DFT results

OFR2 run on lithium copper silver oxide (LiCu2AgO4) (Pmm2) (remark: doubtful: the cell and its end members may not have kept one structure) finished: mixing enthalpy with respect to Pmmm Cu3AgO4 and Pmmm Li3AgO4 = -93.68 meV per atom
rSCAN run on lithium copper silver oxide (Li2CuAgO4) (Pmm2) (remark: doubtful: it includes the strain energy of another functional's geometry) finished: mixing enthalpy with respect to Pmmm Cu3AgO4 and Pmmm Li3AgO4 = -51.31 meV per atom